Computed values

## CoNi2Pt9 [P4/mmm], point defect Zn_Ni, on 1 of 8 sublattice sites
SevenNet-l3i5 (machine-learned potential) results
substitution energy: -1.28 eV

## double perovskite La2O6PtZn, point defect S_O (site 3 of 3), on 1 of 24 sublattice sites
r2SCAN+rVV10 results
substitution energy: 3.05 eV

## tI32-BaGe3, point defect Ca_Ba (12-fold site), on 1 of 8 sublattice sites
DFT-PBEsol results
remark: doubtful
substitution energy: 0.46 eV

## PdScY [P31m], point defect Zn_Sc, on 1 of 9 sublattice sites
DFT-r2SCAN results
substitution energy: -0.29 eV